Calculated properties

Calculations on a C atom (in C6H5CoO; bonded to O and Co, and to 2 Cu of the surface) of the adsorbed product of the step CoCp(CO)2 → Co(C5H5)(CO)* + CO* on clean Cu(100) (adsorbate coverage of 0.99 per nm²) with RPBE ΔSCF on r2SCAN+rVV10 geometries (remark: not checked against measurements; the product may have lower forms) yield a core-level C 1s binding-energy shift (relative to C bonded to O and Co in gaseous CoCp(CO)2, after adding the adsorbate-free surface's work function) of -2.63 eV.
With r2SCAN+rVV10, we obtain for an antiparallel bilayer of GaSe-type InS on SnSe2 with its upper layer shifted 5/6 of the cell's long diagonal from AbC CbbC stacking (sites lettered from the bottom, anions in capitals, strained to a common lattice, AbC AccA is at 1/3) (remark: not checked against measurements) an energy relative to AbC AccA stacking of 51.79 meV per unit cell, an interlayer spacing between the facing atomic planes of 3.515 Å and an electrostatic potential step (vacuum above minus below) of 3.6 mV.